First-principles data

Fe5Ni2PdPt2 (space group P4/mmm), (110) surface plane, slab thickness = 5.6 Å by PBEsol => magnetization M 1.7 μB per atom
IrCo3Ni2 (space group P3m1) by LDA => magnetization M 1.0 μB per atom
Co2O6SnTi (space group R3) by PBEsol+U => magnetization M 0.6 μB per atom
Co3Hf2Mn (space group R-3m) by HISS => magnetization M 1.0 μB per atom
NiAu, (001) film, about 14 Å thick, with Cu for the outermost Au by PBEsol => magnetization M 0.2 μB per atom
B4Mn, thin (010)-oriented layer, ca. 11 Å thick, outermost boron exchanged for gallium by HISS (remark: doubtful) => magnetization M 0.2 μB per atom
BCo3 (space group Pnma), (100) surface plane, slab thickness = 10.2 Å by r²SCAN => magnetization M 1.1 μB per atom
Br3CsNi (space group P6_3/mmc), (11-20) surface plane, slab thickness = 14.8 Å by optPBE-vdW => magnetization M 0.4 μB per atom
Co8Fe (space group I4/mmm) by HSE06 => magnetization M 2.0 μB per atom
AsCoMg (space group Pnma), (110) surface plane, slab thickness = 5.0 Å by r²SCAN => magnetization M 0.5 μB per atom
Al2Co3Mg, thin (110)-oriented layer, ca. 8 Å thick, outermost aluminum exchanged for indium by HSE06 => magnetization M 0.8 μB per atom
FeLa2MgS3Se3 (space group R3) by rMS-RPBEl => magnetization M 0.2 μB per atom
Co4NbTi5 (space group P4/mmm), (110) surface plane, slab thickness = 6.3 Å by r²SCAN (remark: doubtful) => magnetization M 0.1 μB per atom
Cs2RuF2Br4 (space group I4/mmm) by PBEsol => magnetization M 0.2 μB per atom
Fe4GaZn (space group C2/m) by HISS => magnetization M 1.8 μB per atom
Fe3MnNb4 (space group Im-3m) by r²SCAN => magnetization M 0.4 μB per atom
AlAu4Ti3 (space group I4/mmm), (100) surface plane, slab thickness = 4.4 Å by PBEsol => magnetization M 0.4 μB per atom
Br2Cl4CsRbRu (space group I-4m2) by rMS-RPBEl => magnetization M 0.2 μB per atom
CoNi5 (space group P2/m), (001) surface plane, slab thickness = 12.0 Å by vdW-DF-cx => magnetization M 0.8 μB per atom
CoFe2Pd3 (space group P4/mmm), (101) surface plane, slab thickness = 10.3 Å by vdW-DF-cx => magnetization M 1.5 μB per atom
Pd2SnTm (space group Fm-3m), (110) surface plane, slab thickness = 4.7 Å by PBEsol => magnetization M 0.3 μB per atom
AlBMn (space group C2/m), (010) surface plane, slab thickness = 8.7 Å by LDA => magnetization M 0.4 μB per atom
Al4Fe5Si (space group P4/mmm), (101) surface plane, slab thickness = 8.3 Å by PBEsol (remark: doubtful) => magnetization M 0.4 μB per atom
Co2SiTi, thin (110)-oriented layer, ca. 8 Å thick, outermost cobalt exchanged for nickel by r²SCAN (remark: doubtful) => magnetization M 0.2 μB per atom
FeNi2 (space group P-62m), (10-10) surface plane, slab thickness = 17.6 Å by MS-PBEl => magnetization M 1.4 μB per atom
Co3CuNi (space group Cm) by HSE12s => magnetization M 1.5 μB per atom
Cs4O4Rh (space group I4/m), (100) surface plane, slab thickness = 8.6 Å by WC (remark: not the ground state) => magnetization M 0.3 μB per atom
CuFePd3 (space group Cmcm) by LDA+SOC => magnetization M 0.8 μB per atom
GeRuSm (space group P4/nmm), (100) surface plane, slab thickness = 8.5 Å by PBEsol => magnetization M 1.9 μB per atom
IrSr2, thin (110)-oriented layer, ca. 8 Å thick, outermost iridium exchanged for cobalt by HSE06 => magnetization M 0.5 μB per atom
GdCd3 (space group P63/mmc) by PBEsol => magnetization M 1.8 μB per atom
Rb2NaMnH6 (space group P-3m1), (11-20) surface, 8.9 Å film by r²SCAN => magnetization M 0.2 μB per atom